Formula & System & Method & Remark & Result \\
\hline
monoclinic zirconium oxide & Hf incorporated on the Zr sublattice neighboring La incorporated on the Zr sublattice, charge 0, spin 1/2, about C1 symmetry, nucleus: Zr with 7 O at 2.01 to 2.35 Å, 2.12 Å from the atom with the most spin & HSE06 hybrid DFT & a lower, rearranged state exists & quadrupolar coupling constant of ⁹¹Zr -43.9 MHz; asymmetry parameter of the electric-field-gradient (EFG) tensor 0.11; ∫(ρ↑ − ρ↓) dV over the atom's Voronoi cell -0.015 electrons; atomic s spin population ρ$_s$ (PAW sphere) -0.002 electrons; integrated d spin density inside the atomic PAW sphere -0.011 electrons \\
bixbyite indium sesquioxide & Hf incorporated on the In sublattice neighboring Mg incorporated on the In sublattice, charge +1, spin 1/2, on the In site with 6 O at a mean 2.18 Å and the In site with 6 O at a mean 2.19 Å, about C1 symmetry & DD-PBE0 on HSE06 geometries & - & total net spin on hafnium atoms 0.00 electrons; total net spin on indium atoms -0.03 electrons; total net spin on magnesium atoms 0.00 electrons; total net spin on oxygen atoms 1.03 electrons \\